## Ga5AlN3Sb3 (Cm)
DFT (PBEsol) results
wavenumber of the lowest-lying optical phonon at the Brillouin zone centre (negative if imaginary): 66.96 cm⁻¹

## ordered W0.6Mo0.4S1.2Se0.8 (Cm), nanosheet, number of layers: 2
HISS results
ionization potential (IP): 5.82 eV

## Fe3PtPdNi3 (P4mm), substitutional silver impurity at the palladium site (Ag_Pd), 1 of 4 replaced
PBEsol+DMFT results
max. long-lived d moment (PM state): 2.628 μ_B
largest unscreened (instantaneous) d-shell local moment: 2.817 μ_B

## La2Mn2CGe2 (C2/m), (010) surface, 8.2 Å film
HSE06 hybrid DFT results
remark: doubtful
workfunction: 3.58 eV

## ordered In0.75Ga0.25Se0.75S0.25, neutral selenium vacancy defect (v_Se) (site 3 of 3) in a sheet, 32-atom supercell
DFT (PBEsol) results
remark: doubtful
ionization potential (IP): 5.63 eV

## Lu5Tl3 (P6_3/mcm), neutral oxygen interstitial (O_i), Tl-rich limit, 32-atom supercell
MACE-MPA-0 (machine-learned potential) results
ΔEf: -5.89 eV

## TiNbN2 (P2/m), neutral Nb vacancy (site 1 of 2), 24-atom cell, from the pure elements
PET-MAD-S 1.6 (machine-learned potential) results
ΔEf: 0.96 eV

## InAlTe3 (R3m)
optB86b-vdW results
density of electronic states g(E) within roughly 0.2 eV on either side of the Fermi level: 0.323 states/eV per atom

## CaMgAu2 (R-3m), (11-20) surface, 7.0 Å film
HSE06 hybrid DFT results
density of electronic states g(E) within roughly 0.2 eV on either side of the Fermi level: 0.329 states/eV per atom

## (11-20) YRhAl4Ge2 surface (R-3m), 4.1 Å thick layer
PET-OMAD-S (machine-learned potential) results
γ_surf: 1.29 J/m^2

## (101) Ti4NiBi2 surface (I4/mcm), 10.8 Å thick layer
r2SCAN meta-GGA results
net spin moment: 0.51 μ_B/atom

## ordered Mg0.5Zn2.5Hf2 (P4/mmm)
DFT (PBEsol) results
formation energy from the elements: -0.17 eV atom⁻¹

## LaCoIr (Imma)
rSCAN results
density of electronic states g(E) within roughly 0.4 eV on either side of the Fermi level: 1.137 states/eV per atom

## Ti3Sn, (110)-oriented film, ~10 Å thick, outermost Sn replaced by Si
PBEsol+DMFT results
max. long-lived d moment (PM state): 0.407 μ_B
largest unscreened (instantaneous) d-shell local moment: 1.720 μ_B
m*/m_band: 1.291

## Cu2TeBr6 (R-3)
HSE06+D3 results
calculated E_gap: 2.48 eV

## PdAl2 (Pnma), substitutional gallium impurity at the aluminum site (Ga_Al) (10-fold site), 1 of 16 replaced
r2SCAN meta-GGA results
lattice parameter along the a axis: 5.490 Å
cell length b: 4.090 Å
lattice parameter c: 8.085 Å
⟨d⟩ from the doped site to its 10 NNs: 2.721 Å
atomic volume change ΔΩ/Ω0: 1.393 %